DFT results

Within LDA, a bromine-for-tellurium substitution (site 2 of 7) in Pd₃HfTe₇Se (P3m1, trigonal) (1 out of 21) (remark: doubtful: it includes the strain energy of another functional's geometry) is found to have a substitution energy of -0.5 eV.

Al substituting for Zn in Mg2ZnO3 (P42/mmc) (1 in 8) was studied in HSE06 (remark: doubtful: it includes the strain energy of another functional's geometry), where its substitution energy equals -2.3 eV.

Within r2SCAN, a cadmium-for-aluminum substitution (next to 6 Al, 3 Co, 4 Rh and 1 Ru) in Al₅Co₂Rh₂Ru (Cm, monoclinic) (1 out of 15) is found to have a substitution energy of 2.7 eV.

A bismuth-for-silicon substitution (site 2 of 2) in coesite (silicon dioxide) (1 out of 8) was studied in MACE-MPA-0 (machine-learned potential), where its substitution energy equals 6.9 eV.

Within MACE-MPA-0 (machine-learned potential), Sb substituting for Se in MgAl2Se4 (I-42m) (1 in 20) is found to have a substitution energy of 2.4 eV.

Within BEEF-vdW, a gold-for-nickel substitution in NiRu₃ (P6̄m2, hexagonal) (1 out of 9) (remark: doubtful: it includes the strain energy of another functional's geometry) is found to have a substitution energy of 0.6 eV.

Sb substituting for In in TlSe-type InGaTe2 (I4/mcm) (1 in 8) was studied in BLYP (remark: doubtful: it includes the strain energy of another functional's geometry), where its substitution energy equals 1.9 eV.

Within r2SCAN, a gold-for-zinc substitution (5-fold site) in Ga₄Zn₃PtSr₂ (C222, orthorhombic) (1 out of 9) is found to have a substitution energy of -0.7 eV.

Within PBEsol, an antimony-for-nitrogen substitution (site 1 of 3) in Nb₄Ta₂CN₅ (P6̄m2, hexagonal) (1 out of 20) is found to have a substitution energy of 9.6 eV.

A cadmium-for-palladium substitution in AgPdLa₂Sb₄ (P4̄m2, tetragonal) (1 out of 4) was studied in PBEsol, where its substitution energy equals 0.4 eV.

Within r2SCAN+SOC, a cadmium-for-aluminum substitution (site 2 of 4) in Al₈Hf₃Sc (Cm, monoclinic) (1 out of 24) (remark: doubtful: it includes the strain energy of another functional's geometry) is found to have a substitution energy of 0.9 eV.

A tin-for-indium substitution in Bi₂In₂Te₅ (P3̄m1, trigonal) (1 out of 8) was studied in r2SCAN+D3(BJ), where its substitution energy equals 0.1 eV.

Within BLYP, a thallium-for-silicon substitution (site 1 of 2) in β-B₃Si (1 out of 16) (remark: doubtful: it includes the strain energy of another functional's geometry) is found to have a substitution energy of 3.1 eV.

Within r2SCAN+SOC, a tin-for-arsenic substitution in Pd₂CaPAs (I4mm, tetragonal) (1 out of 9) (remark: doubtful: it includes the strain energy of another functional's geometry) is found to have a substitution energy of 0.6 eV.

An arsenic-for-nitrogen substitution in UN₂ (uranium dinitride) (Fm3̄m, cubic) (1 out of 32) was studied in optB88-vdW, where its substitution energy equals 4.8 eV.

Within r2SCAN, an antimony-for-silicon substitution (site 2 of 3) in SnGe₁₂Si₃ (P3m1, trigonal) (1 out of 9) is found to have a substitution energy of 0.8 eV.

A calcium-for-strontium substitution in Ta₄Sr₃O₁₂ (Im3̄, cubic) (1 out of 6) was studied in MACE-MPA-0 (machine-learned potential), where its substitution energy equals 0.4 eV.

Within SevenNet-l3i5 (machine-learned potential), B substituting for N (site 1 of 6) in Hf3Zr4CN6 (P1) (1 in 12) is found to have a substitution energy of 1.9 eV.

An aluminum-for-cadmium substitution in CdBeSi₂As₄ (I4̄, tetragonal) (1 out of 4) was studied in r2SCAN+D3(BJ)+SOC, where its substitution energy equals 0.2 eV.

Within r2SCAN+rVV10, Zn substituting for Mn in MnFeAs (F-43m) (1 in 8) (remark: doubtful: the run may have ended in a false, metastable or unconverged electronic or spin state) is found to have a substitution energy of 3.6 eV.

A zirconium-for-iron substitution in alpha-iron disilicide (1 out of 8) was studied in MACE-MPA-0 (machine-learned potential), where its substitution energy equals 2.3 eV.

A chromium-for-niobium substitution in NbS (niobium monosulfide) (P3m1, trigonal) (1 out of 18) was studied in PET-OMat-S (machine-learned potential), where its substitution energy equals 1.0 eV.

A phosphorus-for-tellurium substitution (site 2 of 5) in SnGe₇Se₃Te₅ (Pm, monoclinic) (1 out of 10) was studied in HSE06 (remark: doubtful: it includes the strain energy of another functional's geometry), where its substitution energy equals 0.7 eV.

An arsenic-for-oxygen substitution (6-fold site) in Cd₂CaCs₂O₄ (C2/m, monoclinic) (1 out of 12) was studied in r2SCAN, where its substitution energy equals 4.1 eV.

A tin-for-silicon substitution in Ir₂Si (Pnma, orthorhombic) (1 out of 8) was studied in r2SCAN+SOC (remark: doubtful: it includes the strain energy of another functional's geometry), where its substitution energy equals 2.3 eV.

Within HSE06, I substituting for Br (next to 1 Bi) in Cs3Bi2Br9 (P-3m1) (1 in 18) (remark: doubtful: it includes the strain energy of another functional's geometry) is found to have a substitution energy of 0.4 eV.

Within PBEsol, a platinum-for-palladium substitution (site 6 of 7) in Pd₁₃B₂ (P1̄, triclinic) (1 out of 26) is found to have a substitution energy of 0.0 eV.

A chlorine-for-bromine substitution in Pb₂As₃O₆Br (P2₁/m, monoclinic) (1 out of 4) was studied in r2SCAN, where its substitution energy equals -0.2 eV.

Within r2SCAN, a tin-for-zirconium substitution (next to 6 Te) in Zr₃Se₂Te₄ (P3̄m1, trigonal) (1 out of 12) (remark: doubtful: it includes the strain energy of another functional's geometry) is found to have a substitution energy of 3.3 eV.

A tantalum-for-titanium substitution (12-fold site) in Ti₅Se₄ (I4/m, tetragonal) (1 out of 15) was studied in optB88-vdW (remark: doubtful: it includes the strain energy of another functional's geometry), where its substitution energy equals 0.6 eV.

Within r2SCAN, a palladium-for-rhodium substitution in Al₄Ni₃Rh (P4/mmm, tetragonal) (1 out of 4) is found to have a substitution energy of 0.7 eV.

Within N12, a bromine-for-selenium substitution (site 1 of 2) in BiCu₂YO₂Se₂ (P4mm, tetragonal) (1 out of 8) (remark: doubtful: the cell, or its vacuum, may be too small for this result) is found to have a substitution energy of 0.8 eV.